At the r2SCAN+rVV10 level, YCuAu2 [Pmmn, No. 59] shows a magnetization M of 0.00 μ_B/atom.

According to DFT (r2SCAN), CaMgBe4P4 [P-3m1, No. 164] has a magnetization M of 0.00 μ_B/atom.

According to HSEsol, Cs4Sb2IBrCl10 [Cmmm, No. 65] has a magnetization M of 0.00 μ_B/atom.

According to hybrid DFT (HSE06), MgVSiO4 [Imma] has a magnetization M of 0.00 μ_B/atom.

At the r2SCAN+rVV10 level, CuSc2Te2F4 [Amm2, No. 38] shows a magnetization M of 0.00 μ_B/atom.

At the DFT (r2SCAN) level, Hf5C4O [C2/m] shows a magnetization M of 0.00 μ_B/atom.

At the DFT (r2SCAN) level, Y2Fe3Os [R-3m] (remark: the magnetic order is undecided) shows a magnetization M of 0.00 μ_B/atom.

According to DFT (r2SCAN), Ti6CuGa [Pmm2, No. 25] (remark: the magnetic order is undecided) has a magnetization M of 0.05 μ_B/atom.

At the DFT (r2SCAN) level, La2CoN2 [I4/mmm, No. 139] (remark: the magnetic order is undecided) shows a magnetization M of 0.00 μ_B/atom.

According to DFT (r2SCAN), Cu3Co2Se4 [P-42m] has a magnetization M of 0.11 μ_B/atom.

According to DFT (r2SCAN), Sr4CoFeN4 [Amm2] has a magnetization M of 0.00 μ_B/atom.

At the DFT (r2SCAN) level, FeCoIr2 [P4mm] shows a magnetization M of 0.00 μ_B/atom.

At the r2SCAN+U level, La2TiO5 [P2_1/m, No. 11] shows a magnetization M of 0.00 μ_B/atom.

At the r2SCAN+rVV10 level, Mg4(BH4)(BO3)2F [C2/c, No. 15] shows a magnetization M of 0.00 μ_B/atom.

According to DFT (r2SCAN), Ag3Ge5P6 [I-43m, No. 217] has a magnetization M of 0.00 μ_B/atom.

At the DFT (r2SCAN) level, Ni5Pd3 [P4/mmm, No. 123] (remark: the magnetic order is undecided) shows a magnetization M of 0.56 μ_B/atom.

According to DFT (r2SCAN), VWN3 [Pmc2_1, No. 26] has a magnetization M of 0.00 μ_B/atom.

At the DFT (r2SCAN) level, ZrNiSi [Pnma, No. 62] shows a magnetization M of 0.00 μ_B/atom.

At the DFT (r2SCAN) level, BaHfWO6 [P312, No. 149] shows a magnetization M of 0.00 μ_B/atom.

According to r2SCAN+U, SrMgVF6 [Cccm, No. 66] has a magnetization M of 0.00 μ_B/atom.

According to r2SCAN+rVV10, YAlAs2 [P2_1/c, No. 14] has a magnetization M of 0.00 μ_B/atom.

According to r2SCAN+U, La5Cu5O13 [P4/m, No. 83] has a magnetization M of 0.00 μ_B/atom.

According to DFT (r2SCAN), Li4AsN3 [Ibca, No. 73] has a magnetization M of 0.00 μ_B/atom.

According to DFT (r2SCAN), LaYIn4 [Amm2, No. 38] has a magnetization M of 0.00 μ_B/atom.

At the DFT (r2SCAN) level, MgGaZrN3 [R3m, No. 160] shows a magnetization M of 0.00 μ_B/atom.

At the hybrid DFT (HSE06) level, Mn2TiWO6 [P1, No. 1] shows a magnetization M of 0.00 μ_B/atom.

According to r2SCAN+U, BiCrO3 [C2/c] has a magnetization M of 0.00 μ_B/atom. When it is measured, the saturation moment per atom is 0.01 μB (in a saturating field, approximate weak net moment of antiferromagnet, below 120 K).

According to r2SCAN+U, Co3ZrO5 [P6_3mc, No. 186] (remark: the magnetic order is undecided) has a magnetization M of 0.00 μ_B/atom.

According to DFT (r2SCAN), Fe2Ga3Al5 [Pc, No. 7] has a magnetization M of 0.00 μ_B/atom.

According to DFT (r2SCAN), W3Mo4Mn [Im-3m, No. 229] has a magnetization M of 0.31 μ_B/atom.

At the DFT (r2SCAN) level, LaHfNbO5 [P21] shows a magnetization M of 0.00 μ_B/atom.

At the DFT (r2SCAN) level, NbSiTe [P4/nmm] shows a magnetization M of 0.00 μ_B/atom.